DFT results

TaPt₂ (#139), Al atom occupying a Pt lattice site, substitution level 1/18
functional: r²SCAN
remark: doubtful: the average over energy may be far from the value at the Fermi level itself, and can even change the other way
DOS near E_F (about ±0.4 eV): 0.346 states/eV per atom

Cr3Ir (Pm-3n)
functional: optB88-vdW
DOS near E_F (about ±0.4 eV): 1.457 states/eV per atom

HfTi3N4 (I4/mmm)
functional: r²SCAN
DOS near E_F (about ±0.4 eV): 0.427 states/eV per atom

NbS (#187), Se atom occupying a S lattice site, Se doping level: 12.5%
functional: r²SCAN
remark: doubtful: the cells may differ in a second way, such as a distortion that only some of them made, so their differences needn't come from the stated change
DOS near E_F (about ±0.4 eV): 0.563 states/eV per atom

Hf₄Co₇Ge₆ (#229), Ni atom occupying a Co lattice site (6-fold site), substitution level 1/14
functional: optB88-vdW
DOS near E_F (about ±0.4 eV): 0.551 states/eV per atom

NiSiGe (P4/mmm)
functional: SOGGA
DOS near E_F (about ±0.4 eV): 0.323 states/eV per atom

Ag₁₅InSn₄ (#123), neutral Sn-site vacancy (site 1 of 2), 40-site supercell
functional: GGA-PBEsol
remark: doubtful
DOS near E_F (about ±0.4 eV): 0.322 states/eV per atom

SnGe6 (R-3m), neutral Ge-on-Sn antisite, 42-atom cell
functional: GGA-PBEsol
DOS near E_F (about ±0.4 eV): 0.067 states/eV per atom

ScFe₂SiC (#63)
functional: vdW-DF3-opt1
DOS near E_F (about ±0.4 eV): 0.842 states/eV per atom

Ni₂CuAl₄ (#160)
functional: DFT-LDA
DOS near E_F (about ±0.4 eV): 0.480 states/eV per atom

TiPt₄Se₅Te₅ (#156), Br atom occupying a Te lattice site (site 2 of 5), substitution level 1/15
functional: r²SCAN+D3(BJ)
DOS near E_F (about ±0.4 eV): 0.370 states/eV per atom
spin polarization P close to the Fermi level: 8.86 %
total spin moment m_s of the cell: 0.350 Bohr magnetons
largest atomic spin magnetic moment: 0.147 Bohr magnetons

Rh2Al3 (P-3m1), neutral Al vacancy (6-fold site), 30-atom cell
functional: HSE12
DOS near E_F (about ±0.4 eV): 0.391 states/eV per atom

Y₃Zn₄Ga₄ (#12), neutral Zn-site vacancy, 33-site supercell
functional: r²SCAN+D3(BJ)
DOS near E_F (about ±0.4 eV): 0.330 states/eV per atom

Ag₁₂InAu₃ (#42)
functional: SG4
DOS near E_F (about ±0.4 eV): 0.273 states/eV per atom

MnPd8 (I4/mmm), neutral Mn-on-Pd antisite (next to 2 Mn and 10 Pd), 27-atom cell
functional: r²SCAN
DOS near E_F (about ±0.4 eV): 0.874 states/eV per atom
spin polarization P close to the Fermi level: -2.18 %
total spin moment m_s of the cell: 22.39 Bohr magnetons
largest atomic spin magnetic moment: 4.100 Bohr magnetons

Ru6GeSi5 (Pmmm)
functional: TASK
DOS near E_F (about ±0.4 eV): 0.141 states/eV per atom

MgSn₂HgSe₄ (#10)
functional: HSE
DOS near E_F (about ±0.4 eV): 0.150 states/eV per atom

SrYO (#2)
functional: MS1
DOS near E_F (about ±0.4 eV): 0.634 states/eV per atom

Ni, substitutional Nb, substitution level 1/27
functional: HSE12s
remark: doubtful: the cells may be in different spin or electronic states, so their differences needn't come from the stated change
DOS near E_F (about ±0.4 eV): 0.287 states/eV per atom
spin polarization P close to the Fermi level: -20.31 %
total spin moment m_s of the cell: 23.63 Bohr magnetons
largest atomic spin magnetic moment: 1.235 Bohr magnetons

LaSc₃Al₈ (#156), neutral Sc-site vacancy (next to 12 Al, 1 La and 3 Sc), 36-site supercell
functional: r²SCAN+D3(BJ)-ATM
DOS near E_F (about ±0.4 eV): 0.537 states/eV per atom

Y2NiN2 (I4/mmm)
functional: HSE
DOS near E_F (about ±0.4 eV): 0.065 states/eV per atom

NbRh (#10), Ti atom occupying a Nb lattice site (site 1 of 2), substitution level 1/12
functional: GGA-PBEsol
DOS near E_F (about ±0.4 eV): 0.889 states/eV per atom

Mo₃Re₂S₇Te₃ (#8)
functional: rVV10
DOS near E_F (about ±0.4 eV): 0.227 states/eV per atom

SrCa₂Zn₂ (#12)
functional: SOGGA
DOS near E_F (about ±0.4 eV): 0.864 states/eV per atom

Ir3CuAl4 (P4/mmm), neutral Ir vacancy (site 1 of 2), 32-atom cell
functional: r²SCAN
DOS near E_F (about ±0.4 eV): 0.227 states/eV per atom

Y₂NbIr₃ (#194), Sc atom occupying an Y lattice site, substitution level 1/12
functional: GGA-PBEsol
DOS near E_F (about ±0.4 eV): 0.684 states/eV per atom

YFe₄Ni₈ (#12)
functional: r²SCAN
DOS near E_F (about ±0.4 eV): 0.788 states/eV per atom
spin polarization P close to the Fermi level: -57.85 %
largest atomic spin magnetic moment: 2.900 Bohr magnetons

Pt₅Pd (#123)
functional: DFT-LDA
DOS near E_F (about ±0.4 eV): 1.610 states/eV per atom

TiPt₂CuAl₂ (#10)
functional: GGA-PBEsol
DOS near E_F (about ±0.4 eV): 0.446 states/eV per atom

Ti₂Pt₃S₅Se₅ (#156), neutral S-site vacancy (site 3 of 5), 45-site supercell
functional: GFN1-xTB (tight binding)
DOS near E_F (about ±0.4 eV): 0.931 states/eV per atom

Mg3ScPt12 (P4/mmm), neutral Sc-on-Mg antisite (site 2 of 2), 32-atom cell
functional: r²SCAN+SOC
DOS near E_F (about ±0.4 eV): 0.716 states/eV per atom

BaSr2Zn (P4mm), neutral Sr vacancy (12-fold site), 32-atom cell
functional: r²SCAN+SOC
DOS near E_F (about ±0.4 eV): 1.046 states/eV per atom